Computed values

When P6 Pd1 Sr1 (C2/m) is calculated with HSE06 hybrid DFT, the computed Eg^dir is 0.79 eV and the bandgap calculated with spin–orbit coupling (SOC) is 0.53 eV. When O6 Sb2 Ti1 Zn1 (P1) is calculated with r2SCAN meta-GGA, the computed Eg^dir is 3.00 eV and the bandgap calculated with spin–orbit coupling (SOC) is 2.95 eV. When C6 F15 P1 (R-3) is calculated with HSE06 hybrid DFT, the computed Eg^dir is 6.30 eV and the bandgap calculated with spin–orbit coupling (SOC) is 6.30 eV. We ran HSE06 hybrid DFT on At1 Br2 Gd1 (C2/m) and found that its computed Eg^dir is 4.05 eV and its bandgap calculated with spin–orbit coupling (SOC) is 3.00 eV. When Cl8 Ge2 Na1 Sc1 (P-1) is calculated with HSE06 hybrid DFT, the computed Eg^dir is 4.04 eV and the bandgap calculated with spin–orbit coupling (SOC) is 3.99 eV. We ran r2SCAN meta-GGA on Rb3Ag2HP4O14 (P-1) and found that its computed Eg^dir is 0.96 eV. When Cl8 Nb1 O1 P1 (Pnma) is calculated with HSE06 hybrid DFT, the computed Eg^dir is 3.63 eV and the bandgap calculated with spin–orbit coupling (SOC) is 3.59 eV. We ran HSE06 hybrid DFT on Ba3CaIr2O9 (C2/c) and found that its computed Eg^dir is 1.06 eV.